At the DFT (r2SCAN) level, the (110) surface plane of Y3PdCu2 (P4/mmm, #123) (film thickness 9.7 Å) shows a density of states within about 0.2 eV of the Fermi level of 0.807 states/eV per atom.
According to PBEsol+DMFT, CrCo5Al4 (P4/mmm, #123) has a largest lasting moment of a d shell in the paramagnet of 1.779 μB and a largest instantaneous moment of a d shell of 2.586 μB.
According to HSE12, the (110) surface plane of CaBiO2I (Cmcm, #63) (film thickness 10.5 Å) has an electron affinity of 1.82 eV.
At the DFT (r2SCAN) level, zirconium substituting for tantalum (Zr_{Ta}) in silver hexafluorotantalate (AgTaF6) (P42/mcm, #132) (1/4 substitution) shows a net spin moment of the cell of 1 μB and a largest spin moment on one atom of 0.217 μB.
At the hybrid DFT (HSE06) level, the (100) surface plane of IrCo7Ni2 (C2/m, #12) (film thickness 6.2 Å) shows a computed band gap of 0.00 eV.
According to PET-MAD-S 1.6+D3(BJ) (machine-learned potential), ordered Al0.75Ga0.25Se0.5S0.5 (Cm, #8) has an energy of formation of -0.84 eV/atom.
According to DFT (PBEsol), the (100) surface of Fr2HgF2Cl2 (I4/mmm) (9.9 Å film) has an electron affinity of 3.12 eV.
At the DFT-LDA level, a neutral Sr vacancy (next to 12 Al and 4 Sr) in Sr3CaAl8 (P3m1) (36-atom cell) shows a density of states within about 0.4 eV of the Fermi level of 0.515 states/eV per atom.
At the DFT (PBEsol) level, VGe3O8 (Immm, #71) (remark: doubtful) shows a hole mass (harmonic mean over directions) of 2.115 m_e.
At the DFT (PBEsol) level, the (110) surface plane of Mg2Si3O8 (C2/m, #12) (film thickness 9.4 Å) shows a surface energy of 1.35 J/m2.
According to DFT (PBEsol), Rh4Pt (I4/m, #87) has a density of states within about 0.4 eV of the Fermi level of 1.451 states/eV per atom.
According to DFT (PBEsol), As substituting for O in GdVO4 (I41/amd) (1 in 24) has a lattice constant a of 7.274 Å, a lattice constant c of 6.345 Å, a mean distance from the doped site to its nearest neighbour of 2.202 Å and a change in volume per atom of 3.269 %.
At the rev-vdW-DF2 level, Ta4GeS7 (Cm, #8) (dopants on nearby sites) shows a density of states within about 0.4 eV of the Fermi level of 0.564 states/eV per atom.
At the DFT (PBEsol) level, the neutral lanthanum vacancy (V_{La}) (6-fold site) in La3CuN3 (P4/mmm, #123) (simulation box of 28 atoms) shows a density of states within about 0.4 eV of the Fermi level of 0.191 states/eV per atom.
According to MACE-MPA-0 (machine-learned potential), Hf3W3C4Si2 (P3m1, #156) has an energy of formation of -0.44 eV/atom.
At the DFT (r2SCAN) level, silver substituting for iridium (Ag_{Ir}) (site 1 of 3) in La2Ir4RhGe3 (C222, #21) (1/12 substitution) shows a lattice constant a of 6.007 Å, a lattice constant b of 6.032 Å, a lattice constant c of 10.42 Å, a mean distance from the doped site to its 4 nearest neighbours of 2.618 Å and a change in volume per atom of 1.012 %.